Calculated properties

According to r2SCAN+rVV10, CrTe2 (P63/mmc, #194) has a theoretical electronic band gap Eg with SOC included of 0.00 eV. At the r2SCAN level, Ru2TiSn (P4/mmm) shows a theoretical electronic band gap Eg with SOC included of 0.00 eV.